[DFT (r2SCAN)] NaAsP2S6 (P1): rigidity modulus = 6 GPa, elastic modulus = 15 GPa